orthorhombic Be4CoTi (Cmmm)
functional: r2SCAN meta-GGA
net magnetization: 0.0 μ_B/atom

tetragonal Cu4Zr3Si6 (I4/mmm)
functional: DFT (PBE)
net magnetization: 0.0 μ_B/atom

tetragonal Ac2EuO4Cl (P4/mmm)
functional: r²SCAN+rVV10
net magnetization: 0.0 μ_B/atom

perovskite TcCaO3
functional: DFT (PBE)
net magnetization: 0.0 μ_B/atom

tetragonal VLiN2 (P41212)
functional: r2SCAN meta-GGA
net magnetization: 0.0 μ_B/atom

LaPtBe12 (Fm-3c)
functional: r²SCAN+rVV10
net magnetization: 0.0 μ_B/atom

tetragonal CrBaS2 (P4/nmm)
functional: r²SCAN+rVV10
net magnetization: 0.0 μ_B/atom

YCo2B5C (Imm2)
functional: DFT (PBE)
net magnetization: 0.0 μ_B/atom